formula; space group; system; theory; nitrogen adsorption energy calculated with the RPBE functional [eV]
tetragonal As₄CdGeIn₂; I4̄2m; (102) surface plane; RPBE; 1.99